According to PET-OMat-S (machine-learned potential), NbO (Pm-3m) (-0.5% uniaxial strain along [111]) (remark: without LO-TO splitting) has a highest zone-center phonon of 500 cm-1.

At the BLYP level, Cu$_2$YLaS$_4$ (P$\bar{3}$m1, #164) shows a formation energy of -1.49 eV/atom.

At the OFR2 level, Al$_6$PAs$_4$Sb (Pmm2, #25) shows a calculated smallest direct gap of 1.182 eV.

According to DFT-PBEsol, Ca2BeSbBi (Cmc21) has a bulk modulus of 41 GPa.

According to r2SCAN+rVV10, HgMg3O4 (P-4m2) has a formation energy of -2.20 eV/atom.

At the r2SCAN+D3(BJ)-ATM level, NbCuO$_3$ (C2/m, #12) (+3% biaxial strain parallel to (100)) (remark: doubtful) shows a static dielectric constant of 17.8.

According to HSE12s, AlIn$_5$Ag$_2$ (I4/mmm, #139) has a calculated band gap of 0.00 eV.

At the optB88-vdW level, AuPd$_3$ (Cmmm, #65) shows a density of states within about 0.2 eV of the Fermi level of 1.493 states/eV per atom.

According to DFT-r2SCAN, PtSrO$_3$ (P6$_3$22, #182) has a hole mass (harmonic mean over directions) of 2.214 m_e and a highest zone-centre vibration of the computed cell of 631.1 cm⁻¹.

According to vdW-DF3-opt2, HfSn$_2$S$_2$Se$_4$ (P3m1, #156) has a formation energy of -0.76 eV/atom.

According to SevenNet-l3i5 (machine-learned potential), Y2Mn4SnSi3 (Amm2) has a shear modulus (Hill average) of 51.22 GPa, a Young's modulus (Hill average) of 132.7 GPa, a highest zone-centre vibration of the computed cell of 354.9 cm⁻¹, an energy of mixing from YMn2Si2 and YMn2Sn2 in the I4/mmm structure of 21.97 meV/atom, a Poisson's ratio (Hill average) of 0.295 and a longitudinal speed of sound in a polycrystal of 5.448 km/s.

According to DFT-HSE06, Y$_4$N$_2$O$_3$ (C2/m, #12) has a calculated band gap of 2.95 eV.